Calculated properties

Task: estimate the DFT-HSE06 result for Ti$_4$CdAu (Pmmn) (superlattice with a 2 + 2 repeat).
Answer: D(E) averaged from about 0.4 eV below to about 0.4 eV above E$_F$ 0.574 states/eV per atom

Q: What does DFT-r2SCAN give for YLuTa$_2$N$_4$ (P-6m2) (superlattice with a 2 + 2 repeat)?
A: The D(E) averaged from about 0.4 eV below to about 0.4 eV above E$_F$ is 0.031 states/eV per atom.

Q: What does DFT (LDA) give for B2 NdCd?
A: The D(E) averaged from about 0.4 eV below to about 0.4 eV above E$_F$ is 2.670 states/eV per atom, the degree of spin polarisation around E$_F$ is 75.63 % and the highest spin magnetic moment among all atomic sites is 3.854 μ_B.

Q: What does DFT-r2SCAN give for alpha-Ta$_2$C?
A: The D(E) averaged from about 0.4 eV below to about 0.4 eV above E$_F$ is 0.246 states/eV per atom, the shear modulus (VRH average) is 150.5 GPa, the E$_{VRH}$ is 381.4 GPa, the stiffness matrix element C11 is 495.6 GPa, the stiffness matrix element C12 is 172.6 GPa and the stiffness matrix element C13 is 147.9 GPa.

Q: What does DFT-PBEsol give for NbAu$_3$Zn$_2$ (P4/mmm)?
A: The D(E) averaged from about 0.4 eV below to about 0.4 eV above E$_F$ is 0.422 states/eV per atom.

Task: estimate the BLYP result for MnCoNi$_2$ (P4/mmm).
Answer: D(E) averaged from about 0.4 eV below to about 0.4 eV above E$_F$ 1.329 states/eV per atom, degree of spin polarisation around E$_F$ 17.80 % and highest spin magnetic moment among all atomic sites 2.559 μ_B

Q: What does LAK give for HfNiGe (P-6m2)?
A: The D(E) averaged from about 0.4 eV below to about 0.4 eV above E$_F$ is 0.460 states/eV per atom.

Task: estimate the HSE12s result for YSiGe (P2/c) (2 + 2 superlattice).
Answer: D(E) averaged from about 0.4 eV below to about 0.4 eV above E$_F$ 0.310 states/eV per atom

Q: What does DFT-PBEsol give for ZrScCu4Ag6 (Pmn21) (2 + 2 superlattice)?
A: The D(E) averaged from about 0.4 eV below to about 0.4 eV above E$_F$ is 0.495 states/eV per atom.

Q: What does DFT-PBEsol give for Ti4In (Immm)?
A: The D(E) averaged from about 0.4 eV below to about 0.4 eV above E$_F$ is 1.313 states/eV per atom.

Task: estimate the DFT-HSE06 result for V$_3$Mo$_3$Si$_2$ (R-3) (superlattice with a 2 + 2 repeat).
Answer: D(E) averaged from about 0.4 eV below to about 0.4 eV above E$_F$ 0.329 states/eV per atom

Task: estimate the DFT-r2SCAN result for WV$_2$Re$_2$Al (Pm) (superlattice with a 2 + 2 repeat).
Answer: D(E) averaged from about 0.4 eV below to about 0.4 eV above E$_F$ 0.547 states/eV per atom